compound	symmetry	system	theory	result
Ge (001) surface	-	H-terminated 4.3 Å slab	MACE-MPA-0 (machine-learned potential)	γ (relative to bulk and molecular H2) 0.570 J/m²
Ni1 Si1 V1 (110) surface	F-43m, no. 216	d_slab = 5.8 Å	WC	work function Φ 4.4 eV